compound	symmetry	method	result
PbPtF6	#166	r2SCAN meta-GGA	mean Bader atomic volume of lead 19.8 Å3; mean Bader atomic volume of platinum 12.4 Å3; mean Bader atomic volume of fluorine 12.8 Å3
MnCoSi2	P21	r2SCAN meta-GGA	mean Bader atomic volume of manganese 10.3 Å3; mean Bader atomic volume of cobalt 11.2 Å3; mean Bader atomic volume of silicon 11.4 Å3
CoNbO4	#12	r2SCAN+U	mean Bader atomic volume of cobalt 7.2 Å3; mean Bader atomic volume of niobium 9.7 Å3; mean Bader atomic volume of oxygen 13.2 Å3
Sr5(PO4)3(OH)	#173	r2SCAN meta-GGA	mean Bader atomic volume of strontium 16.7 Å3; mean Bader atomic volume of hydrogen 3.8 Å3; mean Bader atomic volume of phosphorus 2.8 Å3; mean Bader atomic volume of oxygen 15.9 Å3
CaYRu2Si2	#99	r2SCAN meta-GGA	mean Bader atomic volume of calcium 14.3 Å3; mean Bader atomic volume of yttrium 17.9 Å3; mean Bader atomic volume of ruthenium 19.9 Å3; mean Bader atomic volume of silicon 22.6 Å3
Sr2AlSi3	#44	r2SCAN meta-GGA	mean Bader atomic volume of strontium 19.0 Å3; mean Bader atomic volume of aluminum 16.2 Å3; mean Bader atomic volume of silicon 28.8 Å3
Co2IrAl4	R-3m	r2SCAN meta-GGA	mean Bader atomic volume of cobalt 21.1 Å3; mean Bader atomic volume of iridium 26.1 Å3; mean Bader atomic volume of aluminum 6.4 Å3
La2RhGa8	#123	r2SCAN meta-GGA	mean Bader atomic volume of lanthanum 21.3 Å3; mean Bader atomic volume of rhodium 20.2 Å3; mean Bader atomic volume of gallium 20.2 Å3
Y5Sb4	#193	r2SCAN+rVV10	mean Bader atomic volume of yttrium 17.9 Å3; mean Bader atomic volume of antimony 37.7 Å3
Mn3SiO4F2	Pnma	r2SCAN+U	mean Bader atomic volume of manganese 10.3 Å3; mean Bader atomic volume of silicon 2.9 Å3; mean Bader atomic volume of oxygen 14.7 Å3; mean Bader atomic volume of fluorine 14.2 Å3
DyNiGe2	Cmcm	r2SCAN meta-GGA	mean Bader atomic volume of dysprosium 16.7 Å3; mean Bader atomic volume of nickel 14.2 Å3; mean Bader atomic volume of germanium 19.5 Å3
CaAlSi	#194	r2SCAN meta-GGA	mean Bader atomic volume of calcium 14.5 Å3; mean Bader atomic volume of aluminum 13.7 Å3; mean Bader atomic volume of silicon 38.0 Å3
NaNdS2	#166	r2SCAN meta-GGA	mean Bader atomic volume of sodium 9.6 Å3; mean Bader atomic volume of neodymium 19.0 Å3; mean Bader atomic volume of sulfur 34.6 Å3
CsTlCoI4	#11	r2SCAN+U+rVV10	mean Bader atomic volume of cesium 38.6 Å3; mean Bader atomic volume of thallium 35.5 Å3; mean Bader atomic volume of cobalt 15.3 Å3; mean Bader atomic volume of iodine 50.6 Å3
CuMnRuO6	C2/c	r2SCAN+U	mean Bader atomic volume of copper 9.2 Å3; mean Bader atomic volume of manganese 6.5 Å3; mean Bader atomic volume of ruthenium 9.3 Å3; mean Bader atomic volume of oxygen 11.1 Å3
Sc3PdGa3Ge2	P-62m	r2SCAN meta-GGA	mean Bader atomic volume of scandium 11.7 Å3; mean Bader atomic volume of palladium 21.2 Å3; mean Bader atomic volume of gallium 17.1 Å3; mean Bader atomic volume of germanium 24.5 Å3